Cu₄BaGe₂ (#65) by r²SCAN => reflectance (450 nm) 48 %, reflectance (550 nm) 53 %, reflectance (633 nm) 49 %, reflectance (650 nm) 49 %
ordered K₁.₅Li₀.₅Se (#72) by r²SCAN+rVV10 => electron density of states mass 0.32 m_e, effective density of conduction states at 300 K 4.6e+18 per cm³, distance to the next conduction band 1.24 eV, hole mass 4.4 m_e, hole density of states mass 9.8 m_e, effective density of valence states at 300 K 7.7e+20 per cm³
SnTbGe (#63) by r²SCAN (remark: 4f levels left out) => computed band gap 0.0 eV
BaNi2Ga9 (P6/mmm) by r²SCAN => resistivity times mean free path along worst axis 20.1 ×10⁻¹⁶ Ω m²
potassium tetrafluorocuprate(II) (K₂CuF₄) (#139) by r²SCAN => nearest neighbours (Cu–F) 1.92 Å, nearest neighbours (K–F) 2.62 Å
Al₃Fe₂Ti₃ (#189) by r²SCAN (remark: metallic, and in good metals electrons carry most of the heat) => bulk over shear modulus 1.51, longitudinal sound speed 6.76 km/s, transverse sound speed 4.00 km/s, mean sound speed 4.44 km/s, Debye temperature 535 K, minimum lattice thermal conductivity 1.4 W/(m K)
Sn₂Al₃PdSc₃ (#189) by r²SCAN => interband ε2 (0.5 eV) 23, interband ε2 (0.75 eV) 18, interband ε2 (1 eV) 24, interband ε2 (1.25 eV) 22, interband ε2 (1.5 eV) 24, interband ε2 (2 eV) 22
PdPaP₂ (#139) by r²SCAN => mean interband ε2 from 800 to 2500 nm 29
Y₂CO (#15) by HSE06 => computed band gap 0.2 eV
Cu4GeP10 (R3m) by r²SCAN => electrons per atom (filled shells, Cu 3d) 9.7, band centre from the valence band top (filled shells, Cu 3d) -2.87 eV, electrons per atom (filled shells, Ge 4s) 1.7, band centre from the valence band top (filled shells, Ge 4s) -7.63 eV, electrons per atom (filled shells, Ge 4p) 2.3, band centre from the valence band top (filled shells, Ge 4p) -3.36 eV
SrHfO3 (Pnma) by r²SCAN shifted to the HSE06 gap => refractive index at long wavelengths 1.95, electronic permittivity 3.81, refractive index at 589 nm 1.98, birefringence at long wavelengths 0.009, birefringence at 589 nm 0.010, Abbe number 45
ScAgGa2 (Pnma) by r²SCAN => resistivity times mean free path along worst axis 168 ×10⁻¹⁶ Ω m²
CuMgIn2Te4 (I-42m) by r²SCAN+rVV10 => states at Fermi level with spin-orbit coupling 0.37 per eV per atom
C15H17N5S2 (P-1) by r²SCAN with spin–orbit coupling => valence spin splitting 0.00 meV, valence spin splitting coefficient α 0.00 eV Å, conduction spin splitting 0.00 meV, conduction spin splitting coefficient α 0.00 eV Å
ordered Fe₃Ga₀.₅Al₀.₅ (#123) by r²SCAN => width of hyperbolic range 0.00 eV, mean interband ε2 from 800 to 2500 nm 48
Fe2CoSnC (Cmmm) by r²SCAN => states at the Fermi level per eV per atom of its element (Fe 3d) 0.50, states at the Fermi level per eV per atom of its element (Co 3d) 0.80, states at the Fermi level per eV per atom of its element (Sn 5s) 0.009, states at the Fermi level per eV per atom of its element (Sn 5p) 0.087, states at the Fermi level per eV per atom of its element (C 2p) 0.11
BiY₂P (#166) by HSE06 => computed band gap 0.0 eV
CuTlLiBr₄ (#2) by r²SCAN+U+rVV10 => volume 28 Å³/atom
Hf4MoPd3 (P4/mmm) by r²SCAN => volume 18 Å³/atom
Sn₇Ag₂Sr₃ (#10) by r²SCAN => field gradient Vzz (Ag) -1.87 ×10²¹ V/m², field gradient's asymmetry (Ag) 0.04
Zr₂ScAg₂S₆ (#162) by r²SCAN => absorption of a small sphere in water (400 to 700 nm) 8.7 μm²/μm³, absorption of a small sphere in water (700 to 1350 nm) 1.9 μm²/μm³
Ti₄₅Se₁₆ (#12) by r²SCAN => elastic constant (C11) 215 GPa, elastic constant (C12) 89.2 GPa, elastic constant (C13) 89.4 GPa, elastic constant (C22) 197 GPa, elastic constant (C23) 87.9 GPa, elastic constant (C33) 212 GPa
La3MgAlS7 (P63) by r²SCAN => gap slope with pressure -44.6 meV/GPa, computed gap slope with log volume 2.59 eV, computed least direct gap slope with log volume 2.02 eV, hydrostatic bulk modulus 58.0 GPa
ZnAu₂Zr (#59) by r²SCAN => shear modulus 21.3 GPa, Young's modulus 60.9 GPa, Poisson ratio 0.43, density 12.9 g/cm³, hydrostatic bulk modulus 141 GPa, universal anisotropy index 4.6